First-principles data

[r2SCAN ΔSCF on r2SCAN+rVV10 geometries] amorphous Ta2O5 surface at a coverage of 4.7 OH per nm², surface Ta atom (bonded to 5 O, and to S of the adsorbate; 3.8 Å below the adsorbate-free surface's top heavy atom) beside intact adsorbed EtSH, adsorbed at an areal density of 0.79/nm² (remark: its lab check passed, but had no case like this; one small patch, and a learned potential made the glass; the surface is metastable, as it has a lower form; less sure for a transition metal in a compound): XPS chemical shift of Ta 4f7/2 from the substrate component = -0.34 eV, Ta 4f7/2 initial-state shift vs. the substrate line = -0.29 eV, Ta 4f7/2 final-state shift vs. the substrate line = -0.05 eV
[RPBE ΔSCF on r2SCAN+rVV10 geometries] clean, distorted cubic TaN(100) surface, surface Ta atom (bonded to 5 N and H, and to C of the adsorbate; 0.6 Å below the adsorbate-free surface's top heavy atom; one of 2 alike) beside intact adsorbed AlEt3, adsorbed at an areal density of 0.65/nm² (remark: its lab check passed, but had no case like this; the thin slab distorts; the surface is metastable, as it has a lower form; the slab is probably too thin, so it may be 0.4 eV off): XPS chemical shift of Ta 4f7/2 from the substrate component = -0.17 eV